DFT results

Hf$_2$KCsTe$_4$ [Pm] was studied in r2SCAN meta-GGA, where its mass per unit volume equals 6.553 g/cm³, its average nearest-neighbour interatomic distance equals 3.090 Å, its average distance between K and its 6 nearest neighbours equals 3.598 Å and its average distance between Cs and its 6 nearest neighbours equals 3.655 Å.

Within r2SCAN meta-GGA, Zn$_6$Rh$_3$Ta$_2$Hf [Cmm2] is found to have a mass per unit volume of 11.41 g/cm³, an average nearest-neighbour interatomic distance of 2.618 Å, an a of 4.260 Å, a cell length b of 12.84 Å, a unit cell dimension c of 6.606 Å and an average distance between Ta and its 14 nearest neighbours of 2.914 Å.

Within r2SCAN meta-GGA, NiSr$_3$ [P6$_3$22] is found to have a mass per unit volume of 3.245 g/cm³, an average nearest-neighbour interatomic distance of 2.982 Å, an a of 7.344 Å, a unit cell dimension c of 7.046 Å and an average distance between Ni and its 6 nearest neighbours of 2.982 Å.

Within HSE06 hybrid DFT, Ca$_3$PClIBr [Pmmm] is found to have a mass per unit volume of 3.116 g/cm³, an average nearest-neighbour interatomic distance of 2.890 Å, an a of 5.744 Å, a cell length b of 5.995 Å, a unit cell dimension c of 6.088 Å and an average distance between Br and its 4 nearest neighbours of 2.958 Å.